Calculated properties

At the LAK on r2SCAN geometries level, a Zn atom (with a share of the trapped electrons; neighbours O at 1.91 and 1.97 Å; nearest metal Ga at 2.49 Å; 1.5 Å from the defect) at an O vacancy (charge 0; the missing O was bonded to 2 In, 1 Ga and 1 Zn; nearest metals Zn at 1.5 Å, Ga at 1.6 Å, In at 2.7 Å, In at 2.7 Å and Zn at 3.2 Å) in amorphous 2:1:2 indium-gallium-zinc oxide (remark: such values missed their lab check; a learned potential made the glass) shows a quadrupole coupling C_Q of ⁶⁷Zn of 44.2 MHz and a field-gradient asymmetry η of 0.52.
At the r²SCAN level, Ni on the Cu site at the CSL interface between Al-terminated θ-CuAl₂(001) and O-terminated α-quartz SiO₂(0001) (interfacial solute density of one atom per 1.08 nm², 3:5 surface cells in coincidence at 15°, SiO₂ side strained by 3.5% and -0.4%) (remark: not checked against measurements; an idealized interface, with no sites tried inside the SiO2; the partner has distorted; the conductor would break within itself first; the fracture surfaces are metastable; the bare oxygen-rich face may have a lower form) shows a free-surface segregation energy from a substitutional site in bulk CuAl2 (negative if bound) (solute on the CuAl2 fracture surface) of -0.12 eV.
At the PBEsol on HSE06 geometries level, Zr_Al–v_Al in wurtzite aluminum nitride (charge 0, spin 1, about Cs symmetry, nucleus: N with 2 Al at 1.81 Å and 1 Zr at 1.95 Å, 3.31 Å from the atom with the most spin) shows an isotropic ¹⁴N hyperfine coupling a of 2.06 MHz, an axial ¹⁴N hyperfine coupling b (A∥ = a + 2b) of 1.51 MHz, a quadrupole coupling eQVzz/h of ¹⁴N of -1.36 MHz and a net spin on the atom (in its Voronoi cell) of 0.072 electrons.
At the harmonic transition-state theory on r2SCAN+rVV10//rev-vdW-DF2 level, the reaction cyclo[CH(SiI2)CHCHCHCH]* → cyclo[CH(SiI)CHCHCHCH]* + I* on Ni/Si-terminated NiSi(010) (axes b < a < c) (remark: the same calculation in rev-vdW-DF2 missed its lab check on barriers) shows a log10 of the backward rate constant in s⁻¹ (300 °C, per site at unit coverages) of 7.7.